fangite (Tl3AsS4) by r2SCAN+rVV10 => electron DOS effective mass 3.1 m₀, conduction-band effective DOS at 300 K 1.4e+20 per cm³, ΔE to next CB 0.00 eV, effective mass (holes) 0.89 m₀, m_dh* 1.8 m₀, effective density of states for holes at T = 300 K 6e+19 per cm³